[GGA-PBE] orthorhombic HfZrNb3CN4 [Imm2]: cell volume per atom = 11.4 Å3/atom
[r²SCAN] trigonal ordered Cs0.5K1.5PtC2 [P3m1] (remark: doubtful: it includes the strain energy of another functional's geometry): mixing energy relative to Cs2PtC2 and K2PtC2 in the P-3m1 structure = 21.66 meV atom⁻¹